Calculated properties

A Ga atom (bonded to 4 O; 3.40 Å from the defect) at an O vacancy (charge 0; the missing O was bonded to 2 In and 2 Zn; nearest metals In at 1.5 Å, Zn at 2.3 Å, In at 2.3 Å, Zn at 3.3 Å and Ga at 3.4 Å) in InGaZnO4 (amorphous, low density, 5.24 g/cm³) was studied in r²SCAN (remark: not checked against measurements; a learned potential made the glass; with the core hole its sign may differ), where its initial-state Ga 1s binding-energy shift (relative to its element's mean in the defect-free film) equals 0.40 eV and its initial-state Ga 1s binding-energy shift (relative to the same atom without the defect) equals 0.04 eV.